Simulation summary

Formula  Case  Method  Remark  Result
low-density a-InGaZnO₄ (ρ = 5.53 g/cm³)  O atom (bonded to 2 In, 1 Ga and 1 Zn at 1.82 to 2.49 Å), undefected host, quenched structure no. 2  r2SCAN  such values missed their lab check; a learned potential made the glass  ¹⁷O quadrupole coupling constant (C_Q) 2.96 MHz; EFG tensor asymmetry 0.79
a-In–Ga–Zn–O with cation ratio In:Ga:Zn = 1:3:6  O atom (bonded to 1 Ga and 3 Zn; 2.95 Å from the defect) at interstitial H (charge -1; as a hydroxyl; nearest metals Zn at 2.4 Å, Zn at 2.4 Å, Zn at 2.6 Å, Ga at 2.7 Å and Ga at 2.8 Å)  r2SCAN  such values missed their lab check; a learned potential made the glass; metals trap two of the electrons, and in HSE06 such forms are almost never as stable as charge +1; includes a lasting rearrangement of the glass  ¹⁷O quadrupole coupling constant (C_Q) 2.58 MHz; EFG tensor asymmetry 0.19
a-In–Ga–Zn–O with cation ratio In:Ga:Zn = 1:1:4  O atom (bonded to 1 Ga and 3 Zn at 1.87 to 2.16 Å), undefected host, quenched structure no. 3  r²SCAN with semicore states  such values missed their lab check; a learned potential made the glass; the sign means little, as η is near 1  ¹⁷O quadrupole coupling constant (C_Q) 2.46 MHz
a-In–Ga–Zn–O with cation ratio In:Ga:Zn = 3:2:1  O atom (bonded to 2 In, 1 Ga and 1 Zn at 1.87 to 2.27 Å), undefected host, quenched structure no. 2  r²SCAN with semicore states  such values missed their lab check; a learned potential made the glass  ¹⁷O quadrupole coupling constant (C_Q) -1.57 MHz
amorphous Ga-Zn oxide (Ga:Zn = 5:1)  O atom (bonded to 2 Ga; 3.70 Å from the defect) at an O vacancy (charge +2; the missing O was bonded to 1 Ga and 2 Zn; nearest metals Ga at 2.3 Å, Zn at 2.9 Å, Ga at 2.9 Å, Zn at 2.9 Å and Ga at 3.3 Å)  r2SCAN  such values missed their lab check; a learned potential made the glass  ¹⁷O quadrupole coupling constant (C_Q) 5.28 MHz; EFG tensor asymmetry 0.69
amorphous Ga-Zn-O with Ga:Zn = 1:5  O atom (bonded to 3 Zn; 2.10 Å from the defect) at interstitial H (charge -1; as a hydroxyl; nearest metals Zn at 2.5 Å, Zn at 2.6 Å, Zn at 2.7 Å, Zn at 3.0 Å and Zn at 3.0 Å)  HSE06 on r²SCAN geometries  such values missed their lab check; a learned potential made the glass; it may ionize in a larger cell; metals trap two of the electrons, and in HSE06 such forms are almost never as stable as charge +1  ¹⁷O quadrupole coupling constant (C_Q) 2.17 MHz
a-In–Ga–Zn–O with cation ratio In:Ga:Zn = 1:3:2  O atom (bonded to 3 Ga at 1.86 to 2.04 Å), undefected host, quenched structure no. 7  LAK on r²SCAN geometries  such values missed their lab check; a learned potential made the glass  ¹⁷O quadrupole coupling constant (C_Q) 5.90 MHz
amorphous In-Zn oxide (In:Zn = 1:5)  O atom (bonded to 4 Zn; 3.47 Å from the defect) at interstitial H (charge +1; as a hydroxyl; nearest metals Zn at 2.4 Å, Zn at 2.5 Å, Zn at 2.6 Å, Zn at 2.6 Å and Zn at 2.7 Å)  HSE06 on r²SCAN geometries  such values missed their lab check; a learned potential made the glass; includes a lasting rearrangement of the glass; the sign means little, as η is near 1  ¹⁷O quadrupole coupling constant (C_Q) -0.96 MHz
a-In–Ga–Zn–O with cation ratio In:Ga:Zn = 2:1:1  O atom (bonded to 2 In and 1 Ga at 1.86 to 2.40 Å), undefected host, quenched structure no. 4  r²SCAN with semicore states  such values missed their lab check; a learned potential made the glass  ¹⁷O quadrupole coupling constant (C_Q) 5.41 MHz
amorphous In-Zn-O with In:Zn = 1:2  O atom (bonded to 1 In and 3 Zn; 3.97 Å from the defect) at an O vacancy (charge 0; the missing O was bonded to 4 In; nearest metals In at 1.7 Å, In at 1.8 Å, In at 2.5 Å, Zn at 2.9 Å and In at 2.9 Å)  r2SCAN  such values missed their lab check; a learned potential made the glass; includes a lasting rearrangement of the glass  ¹⁷O quadrupole coupling constant (C_Q) -2.72 MHz; EFG tensor asymmetry 0.41
a-In–Ga–Zn–O with cation ratio In:Ga:Zn = 3:1:2  O atom (bonded to 2 In and 1 Ga at 1.80 to 2.19 Å), undefected host, quenched structure no. 3  HSE06 on r²SCAN geometries  such values missed their lab check; a learned potential made the glass; the sign means little, as η is near 1  ¹⁷O quadrupole coupling constant (C_Q) 5.47 MHz
a-In–Ga–Zn–O with cation ratio In:Ga:Zn = 1:4:1  O atom (bonded to 2 In and 2 Ga; 3.78 Å from the defect) at an O vacancy (charge 0; the missing O was bonded to 1 In and 2 Ga; nearest metals Ga at 1.3 Å, Ga at 1.6 Å, In at 2.2 Å, In at 3.4 Å and Ga at 3.4 Å)  HSE06 on r²SCAN geometries  such values missed their lab check; a learned potential made the glass  ¹⁷O quadrupole coupling constant (C_Q) 2.09 MHz
am-Ga₂O₃  O atom (bonded to 4 Ga; 2.92 Å from the defect) at an O vacancy holding two H (charge +2; as one H on metal and a hydroxyl; the missing O was bonded to 3 Ga; nearest metals Ga at 1.8 Å, Ga at 1.9 Å, Ga at 2.4 Å, Ga at 3.1 Å and Ga at 3.5 Å)  LAK on r²SCAN geometries  such values missed their lab check; a learned potential made the glass  ¹⁷O quadrupole coupling constant (C_Q) 2.53 MHz
amorphous In-Zn-O with In:Zn = 1:3  O atom (bonded to 2 In and 2 Zn at 2.01 to 2.16 Å), undefected host, quenched structure no. 3  r²SCAN with semicore states  such values missed their lab check; a learned potential made the glass  ¹⁷O quadrupole coupling constant (C_Q) -2.05 MHz
amorphous In-Ga-O with In:Ga = 1:1  O atom (bonded to 2 In and 1 Ga at 1.84 to 2.20 Å) (the higher in coupling of 2 such), undefected host, quenched structure no. 2  r2SCAN  such values missed their lab check; a learned potential made the glass  ¹⁷O quadrupole coupling constant (C_Q) 6.47 MHz; EFG tensor asymmetry 0.35
a-In–Ga–Zn–O with cation ratio In:Ga:Zn = 5:1:6  O atom (bonded to 3 In and 1 Ga; 3.59 Å from the defect) at an O vacancy (charge +2; the missing O was bonded to 1 In, 1 Ga and 2 Zn; nearest metals Zn at 2.0 Å, Ga at 2.1 Å, In at 2.3 Å, Zn at 2.8 Å and Zn at 3.0 Å)  LAK on r²SCAN geometries  such values missed their lab check; a learned potential made the glass  ¹⁷O quadrupole coupling constant (C_Q) -2.04 MHz
a-In–Ga–Zn–O with cation ratio In:Ga:Zn = 1:1:2  O atom (bonded to 1 Ga and 3 Zn; 3.74 Å from the defect) at an O vacancy holding one H (charge +1; as H on metal; the missing O was bonded to 1 In, 1 Ga and 2 Zn; nearest metals Zn at 1.6 Å, In at 2.0 Å, Ga at 2.5 Å, Zn at 3.1 Å and Zn at 3.3 Å)  r2SCAN  such values missed their lab check; a learned potential made the glass; includes a lasting rearrangement of the glass  ¹⁷O quadrupole coupling constant (C_Q) -4.15 MHz; EFG tensor asymmetry 0.26
a-In–Ga–Zn–O with cation ratio In:Ga:Zn = 2:3:1  O atom (bonded to 1 In and 2 Ga at 1.85 to 2.14 Å) (the higher in coupling of 2 such), undefected host, quenched structure no. 2  r²SCAN with semicore states  such values missed their lab check; a learned potential made the glass  ¹⁷O quadrupole coupling constant (C_Q) 6.01 MHz
am-In₂O₃  O atom (bonded to 4 In; 3.62 Å from the defect) at interstitial H (charge +1; as a hydroxyl; nearest metals In at 2.6 Å, In at 2.6 Å, In at 2.8 Å, In at 2.8 Å and In at 3.5 Å)  HSE06 on r²SCAN geometries  such values missed their lab check; a learned potential made the glass  ¹⁷O quadrupole coupling constant (C_Q) 2.26 MHz
amorphous In-Ga-Zn oxide (In:Ga:Zn = 4:2:3)  O atom (bonded to 2 In and 2 Ga; 3.48 Å from the defect) at an O vacancy holding one H (charge -1; as H on metal; the missing O was bonded to 3 In and 1 Zn; nearest metals In at 2.2 Å, In at 2.2 Å, Zn at 2.3 Å, In at 2.3 Å and Ga at 3.2 Å)  LAK on r²SCAN geometries  such values missed their lab check; a learned potential made the glass; it may ionize in a larger cell; metals trap two of the electrons, and in HSE06 such forms are almost never as stable as charge +1  ¹⁷O quadrupole coupling constant (C_Q) 3.31 MHz
a-In–Ga–Zn–O with cation ratio In:Ga:Zn = 1:2:1  O atom (bonded to 2 Ga and 1 Zn; 2.77 Å from the defect) (the lower in coupling of 2 such) at an O vacancy holding one H (charge -1; as H on metal; the missing O was bonded to 1 In, 1 Ga and 1 Zn; nearest metals Ga at 1.7 Å, In at 2.1 Å, Zn at 2.5 Å, Ga at 2.9 Å and Ga at 3.1 Å)  LAK on r²SCAN geometries  such values missed their lab check; a learned potential made the glass; it may ionize in a larger cell; metals trap two of the electrons, and in HSE06 such forms are almost never as stable as charge +1  ¹⁷O quadrupole coupling constant (C_Q) -3.11 MHz
amorphous Ga-Zn-O with Ga:Zn = 1:2  O atom (bonded to 2 Ga and 1 Zn; 3.35 Å from the defect) at an O vacancy (charge 0; the missing O was bonded to 1 Ga and 2 Zn; nearest metals Ga at 1.5 Å, Zn at 1.6 Å, Zn at 2.0 Å, Ga at 3.1 Å and Zn at 3.6 Å)  LAK on r²SCAN geometries  such values missed their lab check; a learned potential made the glass  ¹⁷O quadrupole coupling constant (C_Q) 5.23 MHz
a-In–Ga–Zn–O with cation ratio In:Ga:Zn = 3:1:1  O atom (bonded to 3 In and 1 Zn at 1.95 to 2.45 Å), undefected host, quenched structure no. 2  r2SCAN  such values missed their lab check; a learned potential made the glass  ¹⁷O quadrupole coupling constant (C_Q) 1.69 MHz; EFG tensor asymmetry 0.60
amorphous In-Ga oxide (In:Ga = 3:1)  O atom (bonded to 3 In and 1 Ga; 2.93 Å from the defect) at an O vacancy (charge 0; the missing O was bonded to 1 In and 2 Ga; nearest metals Ga at 1.6 Å, Ga at 1.9 Å, In at 2.0 Å, Ga at 3.2 Å and In at 3.2 Å)  r2SCAN  such values missed their lab check; a learned potential made the glass  ¹⁷O quadrupole coupling constant (C_Q) -2.59 MHz; EFG tensor asymmetry 0.22
amorphous Ga-Zn-O with Ga:Zn = 2:1  O atom (bonded to 3 Ga and 1 Zn; to 2 Ga and 1 Zn without the defect; 2.83 Å from the defect) at interstitial H (charge -1; as H on metal; nearest metals Ga at 1.6 Å, Zn at 1.8 Å, Ga at 2.9 Å, Ga at 3.2 Å and Zn at 3.2 Å)  HSE06 on r²SCAN geometries  such values missed their lab check; a learned potential made the glass; usually not the lowest form at this charge; includes a lasting rearrangement of the glass  ¹⁷O quadrupole coupling constant (C_Q) 3.23 MHz
a-In–Ga–Zn–O with cation ratio In:Ga:Zn = 4:1:1  O atom (bonded to 3 In and 1 Zn at 2.04 to 2.29 Å), undefected host, quenched structure no. 2  r2SCAN  such values missed their lab check; a learned potential made the glass  ¹⁷O quadrupole coupling constant (C_Q) 1.50 MHz; EFG tensor asymmetry 0.14
a-In–Ga–Zn–O with cation ratio In:Ga:Zn = 2:2:1  O atom (bonded to 2 In and 1 Ga; 2.63 Å from the defect) at interstitial H (charge -1; as H on metal; nearest metals Zn at 1.6 Å, In at 1.9 Å, In at 3.0 Å, Zn at 3.3 Å and Zn at 3.3 Å)  r2SCAN  such values missed their lab check; a learned potential made the glass; usually not the lowest form at this charge; includes a lasting rearrangement of the glass  ¹⁷O quadrupole coupling constant (C_Q) 4.11 MHz; EFG tensor asymmetry 0.11
amorphous In-Ga-Zn oxide (In:Ga:Zn = 5:1:3)  O atom (bonded to 2 In and 2 Zn; 3.42 Å from the defect) at an O vacancy (charge 0; the missing O was bonded to 4 In; nearest metals In at 1.7 Å, In at 1.9 Å, In at 2.1 Å, In at 2.6 Å and Zn at 3.2 Å)  LAK on r²SCAN geometries  such values missed their lab check; a learned potential made the glass; it may ionize in a larger cell  ¹⁷O quadrupole coupling constant (C_Q) -2.48 MHz